First-principles data

Within PBE0-D3(BJ)//ωB97X-D3(BJ), gaseous CoCp(C2Me2)(CO)⁺ (doublet, cation of: (2-butyne)(carbonyl)(cyclopentadienyl)cobalt) is found to have an electronic energy of the quartet relative to the doublet of 0.55 eV.
gaseous Ru(CO)(tBu-dad)⁻ (doublet, anion of: carbonyl(1,4-di-tert-butyl-1,4-diazabutadiene)ruthenium) was studied in ωB97M-V//ωB97X-D3(BJ), where its electronic energy of the quartet relative to the doublet equals 0.19 eV.